Crystal; Case; Method; Remark; Core-level Ni 2p3/2 binding-energy shift (relative to the substrate's own line) [eV]
clean NiSi(010) (Pnma setting, b the shortest axis); "surface Ni atom (bonded to 4 Si, and to I of the adsorbate; 0.1 Å above the adsorbate-free surface's top heavy atom; one of 2 alike) beside intact adsorbed SiI4, coverage 0.89 per nm²"; PBEsol ΔSCF on r2SCAN+rVV10 geometries; "its lab check passed, but had no case like this; the thin slab distorts; the surface is metastable, as it has a lower form; partly dissociated, with a bond stretched by over 18%; at best metastable, as a reacted form is lower"; -0.71